Computed values

compound	symmetry	case	method	ion-clamped dielectric constant within the independent-particle approximation (IPA)
C8N4S8	P-1, #2	gap: HSE06, wavelength: 589, thickness: 500	r²SCAN+D4 with independent particles and HSE06's gap	6.36